Simulation summary

Zn4Au3Cu4 (Immm, #71) / r²SCAN / states at the Fermi level: 0.24 per eV per atom